Simulation summary

formula & method & remark & result \\
\hline
amorphous Hf75Al25 oxide & r2SCAN+rVV10 & a learned potential made the glass & density 8.169 g/cm³; Young's modulus 149 GPa; mean coordination of the cations 5.93; mean bond length 2.050 Å; formation energy -3.60 eV/atom \\
Zn$_{23.9}$Ga$_{17.7}$Sn$_{2.7}$O$_{55.8}$ glass & r2SCAN+rVV10 & a learned potential made the glass & density 5.425 g/cm³; Young's modulus 97.9 GPa; mean coordination of the cations 4.39; mean bond length 1.950 Å; formation energy -1.77 eV/atom \\
Si$_{21.4}$Mg$_{12.2}$Ta$_{3.3}$O$_{63.2}$ glass & DFT (r2SCAN) & a learned potential made the glass & formation energy -2.909 eV/atom \\
amorphous Hf54Mg38Sr8 oxynitride with 6% N & r2SCAN with HSE06's shift & a learned potential made the glass & theoretical Tauc gap 4.54 eV; refractive index at 633 nm 1.979 \\
La$_{17.3}$Hf$_{11.7}$Al$_{8.7}$O$_{62.3}$ glass & r2SCAN with HSE06's shift & a learned potential made the glass & theoretical Tauc gap 5.60 eV; refractive index at 633 nm 1.981 \\
Al–Sr–Si–O–N glass (31 at.% Al, 7.3 at.% Sr, 4.7 at.% Si, 44.4 at.% O and 12.5 at.% N) & DFT (r2SCAN) & a learned potential made the glass & static dielectric constant 9.94 \\
Si$_{26.1}$Al$_{8.7}$O$_{65.2}$ glass & r2SCAN+rVV10 & a learned potential made the glass & density 2.300 g/cm³; Young's modulus 70.9 GPa; mean coordination of the cations 4.00; mean bond length 1.648 Å; formation energy -2.99 eV/atom \\
SnGeSiTe glass (atomic ratio Sn:Ge:Si:Te = 6:18:16:60) & DFT (r2SCAN) & a learned potential made the glass & static dielectric constant 17.6 \\